Calculated properties

hexagonal indium monotelluride (InTe) [#194], 2D sheet, 1 layer by PBE+D2 (remark: doubtful: it includes the strain energy of another functional's geometry) => E_form 0.01 eV atom⁻¹
alpha-lead(II) oxide [#129] by WC (remark: doubtful: it includes the strain energy of another functional's geometry) => E_form -1.12 eV atom⁻¹ [measured: formation enthalpy = -217.3 kJ/mol (litharge, 298 K)]
Cd3MgZn2O6 [P31m] by DFT (LDA) (remark: doubtful: it includes the strain energy of another functional's geometry) => E_form -1.66 eV atom⁻¹
cubic Ru3Sb [#221] by MACE-MPA-0 (machine-learned potential) => E_form 0.23 eV atom⁻¹
trigonal Ga2TeSe [#156], 2D sheet, 1 layer by DFT (LDA) => E_form -0.37 eV atom⁻¹
Ni2AuInBi [P3m1] by DFT-PBEsol => E_form -0.08 eV atom⁻¹
rhombohedral CrWN2 [#146] by PET-OMat-S (machine-learned potential) => E_form -0.42 eV atom⁻¹
tetragonal PbAl2Mn2Ge [#99] by LAK (remark: doubtful: it includes the strain energy of another functional's geometry) => E_form 0.30 eV atom⁻¹
trigonal Zn5CdO6 [#156] by DFT (LDA) => E_form -1.57 eV atom⁻¹
orthorhombic Ni4As3Bi [#44] by DFT (LDA) (remark: doubtful: it includes the strain energy of another functional's geometry) => E_form -0.19 eV atom⁻¹
tetragonal zirconium silicate (ZrSiO4) [#119] by DFT-PBE => E_form -2.86 eV atom⁻¹ [measured: ZrSiO4 (zircon, I41/amd): formation enthalpy = -2034.2 kJ/mol, or -3.5138 eV/atom (298.15 K)]
monoclinic Sn3AlWTi [#9] by DFT-PBEsol => E_form -0.06 eV atom⁻¹
monoclinic AlGa3As2PSb [#6] by PET-OMat-S (machine-learned potential) => E_form -0.32 eV atom⁻¹
Hf2CoNi2PtSi4 [Cm] by DFT-PBEsol => E_form -0.81 eV atom⁻¹
Ga2AlSb3 [Imm2] by MACE-MPA-0 (machine-learned potential) => E_form -0.17 eV atom⁻¹
orthorhombic Cs4PF [#31] by DFT-PBE (remark: doubtful: it includes the strain energy of another functional's geometry) => E_form -0.94 eV atom⁻¹
monoclinic GeHfSiO6 [#3] by MACE-MPA-0 (machine-learned potential) => E_form -2.72 eV atom⁻¹
monoclinic Ni5Pd2IrSi8 [#6] by DFT-PBE => E_form -0.52 eV atom⁻¹
monoclinic Ga9In2AlN12 [#8] by SevenNet-0 (machine-learned potential) => E_form -0.47 eV atom⁻¹
trigonal GeSiCSn [#156] by MACE-MPA-0 (machine-learned potential) => E_form 0.36 eV atom⁻¹
orthorhombic zirconium ruthenium phosphide by vdW-DF-C09 (remark: doubtful: it includes the strain energy of another functional's geometry) => E_form -1.18 eV atom⁻¹
monoclinic Al4GeO8 [#12] by LAK (remark: doubtful: it includes the strain energy of another functional's geometry) => E_form -3.00 eV atom⁻¹
trigonal GaIn2As3 [#156] by PET-MAD-S 1.6 (machine-learned potential) => E_form -0.38 eV atom⁻¹
tetragonal cadmium chloride (CdCl2) [#115] by PBE+D3 (remark: doubtful: it includes the strain energy of another functional's geometry) => E_form -1.13 eV atom⁻¹ [measured: CdCl2 (R-3m): formation enthalpy = -93 kcal/mol (291 K)]